chalcopyrite CdSiP2, substitutional manganese on the silicon site, substituted fraction x = 1/10
functional: r²SCAN+rVV10
remark: doubtful
energy of substitution: 1.09 eV